## Ge2S3 in C2/m
SCAN results
electronic DOS in a window of about ±0.2 eV centered on the Fermi energy: 0.306 states/eV per atom

## CuAl2-type AgIn2, -3% biaxial strain in (001), no Poisson relaxation
LDA (VWN) results
electronic DOS in a window of about ±0.2 eV centered on the Fermi energy: 0.370 states/eV per atom

## MgRhZr2 in P4mm, at a pressure of 1.5 GPa
HSE06 hybrid DFT results
electronic DOS in a window of about ±0.2 eV centered on the Fermi energy: 0.373 states/eV per atom
Fermi-surface average of vF: 4.976 10⁵ m/s

## C2MoV2 in R-3m, with the lattice vectors of TiV2C2
AM05 results
electronic DOS in a window of about ±0.2 eV centered on the Fermi energy: 0.739 states/eV per atom

## TaHfW4Mo2 in P-4m2
SCAN+rVV10 results
electronic DOS in a window of about ±0.2 eV centered on the Fermi energy: 0.549 states/eV per atom

## GaS2Tl in I4/mcm
sX-LDA results
electronic DOS in a window of about ±0.2 eV centered on the Fermi energy: 0.080 states/eV per atom

## AlIn3Te6 in R3
r2SCAN meta-GGA results
electronic DOS in a window of about ±0.2 eV centered on the Fermi energy: 0.111 states/eV per atom

## cubic perovskite SrFeO3 in Pm-3m, -3% biaxial strain in the (110) plane
HSE06 hybrid DFT results
electronic DOS in a window of about ±0.2 eV centered on the Fermi energy: 0.076 states/eV per atom
spin polarisation in the vicinity of the Fermi level: 100 %
maximum spin magnetic moment on a single atom: 3.564 μ_B
strain energy: 23.90 meV per atom
average in-plane stress (tensile positive): -11.89 GPa
experiment: unstrained SrFeO3 (cubic perovskite, Pm-3m): ordered moment 2.7 μB (for Fe, 77 K, stoichiometric, helical order)

## LaNRh2Si2 in I4/mmm
HISS results
electronic DOS in a window of about ±0.2 eV centered on the Fermi energy: 0.234 states/eV per atom
G_Hill: 90.26 GPa
Young's modulus (Voigt–Reuss–Hill average): 234.1 GPa
c11: 273.1 GPa
c12: 148.2 GPa
c13: 128.8 GPa

## AlCTaZr in P63mc
HISS+SOC results
electronic DOS in a window of about ±0.2 eV centered on the Fermi energy: 0.256 states/eV per atom

## PdPtSi4 in P4/mmm, at a pressure of 10 GPa
DFT (PBEsol) results
electronic DOS in a window of about ±0.2 eV centered on the Fermi energy: 0.234 states/eV per atom

## Au2CuY in I4/mmm
DFT (PBEsol) results
electronic DOS in a window of about ±0.2 eV centered on the Fermi energy: 0.486 states/eV per atom
Fermi-surface average of vF: 7.407 10⁵ m/s
direction-averaged ωp: 6.675 eV
orientation-averaged ρλ product: 9.080 10⁻¹⁶ Ω m²

## AgBaGeMg2 in I4mm
BEEF-vdW results
electronic DOS in a window of about ±0.2 eV centered on the Fermi energy: 0.451 states/eV per atom

## CrZr5 in Cmmm
r2SCAN meta-GGA results
electronic DOS in a window of about ±0.2 eV centered on the Fermi energy: 1.186 states/eV per atom
spin polarisation in the vicinity of the Fermi level: -12.96 %
maximum spin magnetic moment on a single atom: 3.365 μ_B

## B1 ScSe, (110) in-plane biaxial strain of +0.75%
HSE06 hybrid DFT results
electronic DOS in a window of about ±0.2 eV centered on the Fermi energy: 0.485 states/eV per atom
Fermi-surface average of vF: 8.261 10⁵ m/s
strain energy: 1.207 meV per atom
average in-plane stress (tensile positive): 1.149 GPa

## InRh2Zn in Fm-3m
DFT (PBEsol) results
electronic DOS in a window of about ±0.2 eV centered on the Fermi energy: 0.320 states/eV per atom
Fermi-surface average of vF: 6.724 10⁵ m/s

## AgAu2Ga2Sc in P-3m1, with the lattice vectors of YAu2AgGa2
r2SCAN+D3(BJ)+SOC results
electronic DOS in a window of about ±0.2 eV centered on the Fermi energy: 0.447 states/eV per atom

## Nb5Pt in C2/m
r2SCAN+SOC results
electronic DOS in a window of about ±0.2 eV centered on the Fermi energy: 0.749 states/eV per atom

## SSeTe2Zr2 in P3m1, under uniaxial strain of -1% in the [11-20] direction
HSE06+D3(BJ) results
electronic DOS in a window of about ±0.2 eV centered on the Fermi energy: 0.128 states/eV per atom
strain energy: 0.765 meV per atom
tension-positive uniaxial stress: -0.943 GPa

## Ba2SrCaCu in P4/mmm
HISS+SOC results
electronic DOS in a window of about ±0.2 eV centered on the Fermi energy: 0.919 states/eV per atom

## NiAs-type PV, atoms initially in the NiAs-type arrangement
v2-sregTM results
electronic DOS in a window of about ±0.2 eV centered on the Fermi energy: 0.632 states/eV per atom

## VCr7 in I4/mmm
DFT-LDA results
electronic DOS in a window of about ±0.2 eV centered on the Fermi energy: 0.622 states/eV per atom

## PtTe4Ti in P-3m1
BEEF-vdW results
electronic DOS in a window of about ±0.2 eV centered on the Fermi energy: 0.481 states/eV per atom

## CGe3Si2 in I-4m2
r2SCAN+D3(BJ) results
electronic DOS in a window of about ±0.2 eV centered on the Fermi energy: 0.023 states/eV per atom